Calculated properties

Formula, Space group, Functional, Remark, Excess enthalpy over a mechanical mixture of P-3m1 MgI2 and P-3m1 MgCl2 [meV per atom]
trigonal Mg3ICl5, P31m, DFT (r2SCAN), doubtful: it includes the strain energy of another functional's geometry, 18.61